Simulation summary

DFT (r2SCAN) gives double perovskite TmSr2SbO6 an incompressibility of 152 GPa. DFT (r2SCAN) predicts that AlV4C3 MAX phase has an incompressibility of 232 GPa. DFT (r2SCAN) predicts that Pr2AlO3N in I4mm has an incompressibility of 188 GPa. r2SCAN+rVV10 gives Cs2Cu3Au3S4 in P-3m1 an incompressibility of 17 GPa.